Simulation summary

Al2O3 (R-3c) (corundum-type structure, in biaxial tension in (11-20), equal strains in the plane, free along its normal) was studied in RPBE (remark: not checked against measurements; in r2SCAN an instability sets in before the peak), where its ideal biaxial strength (first peak of the true stress) equals 26.8 GPa and its engineering biaxial strain at the peak stress equals 12 %.
Within DFT-r2SCAN, a Zn atom (bonded to 3 O; 3.12 Å from the defect) at interstitial H (charge -1; as a hydroxyl; nearest metals Zn at 2.6 Å, In at 2.8 Å, In at 2.8 Å, Zn at 2.9 Å and Zn at 3.1 Å) in underdense amorphous InGaZnO$_4$ of density 4.75 g/cm³ (remark: not checked against measurements; a learned potential made the glass; it may ionize in a larger cell; metals trap two of the electrons, and in HSE06 such forms are almost never as stable as charge +1; without the cell's charged background, about 0.2 eV higher per unit of positive charge; with the core hole its sign may differ) is found to have an initial-state Zn 1s binding-energy shift (relative to its element's mean in the defect-free film) of 0.07 eV and an initial-state Zn 1s binding-energy shift (relative to the same atom without the defect) of 0.00 eV.
Within HSE06-D3(BJ)//r²SCAN+rVV10, the reaction OH* + MeSO3H → O3SMe* + H2O (surface group's replacement) on hydroxylated α-cristobalite SiO$_2$(101) with 4.9 single silanols per nm² (periodic surface cell, 1.63 nm²) (remark: not checked against measurements) is found to have an adsorption energy before reaction (negative if bound) of -1.10 eV, a reaction energy (from the separated reactants to the separated products) of -0.39 eV, a reaction energy (from the separated reactants to the separated products, at the best site found) of -0.43 eV, a reaction energy (from the separated reactants to the adsorbed products, before desorption) of -0.92 eV and a desorption energy of the gaseous product of 0.53 eV.
Within r²SCAN with spin–orbit coupling + Boltzmann transport with a constant relaxation time, Cd$_3$In (Pm$\bar{3}$m) (r²SCAN geometry) (remark: the same calculation in r2SCAN missed its lab check on Hall coefficients for a constant mean free path; the lattice has imaginary phonons at 295 K in one or more functionals) is found to have an ordinary weak-field Hall coefficient at 295 K (negative if electron-like) of -0.728 ×10⁻¹⁰ m³/C.